DFT results

Task: estimate the DFT-PBEsol result for FeIr<sub>2</sub>Al<sub>3</sub> intermetallic in P4/mmm, tetragonal.
Answer: bulk modulus B 232 GPa

Task: estimate the DFT-PBEsol result for SrCuSn2Ge in I4mm.
Answer: bulk modulus B 62 GPa

Task: estimate the PET-OMat-S (machine-learned potential) result for nickel zinc gallium nitride (Ni<sub>4</sub>ZnGaN<sub>2</sub>) in P-6m2, hexagonal.
Answer: bulk modulus B 151 GPa

Q: What does PET-OMat-S (machine-learned potential) give for Ti<sub>8</sub>NiCd<sub>3</sub> intermetallic in P4/mmm, tetragonal?
A: The bulk modulus B is 91 GPa.

Task: estimate the DFT (LDA) result for KBaSb in F-43m.
Answer: bulk modulus B 23 GPa

Q: What does DFT-r2SCAN give for HfNi<sub>7</sub> intermetallic in P-6m2, hexagonal?
A: The bulk modulus B is 200 GPa.

Q: What does DFT-PBEsol give for CuPd4In in Cmmm?
A: The bulk modulus B is 176 GPa.

Q: What does DFT-r2SCAN give for cesium rubidium osmium oxide (CsRbOsO<sub>4</sub>) in I-4, tetragonal?
A: The bulk modulus B is 16 GPa.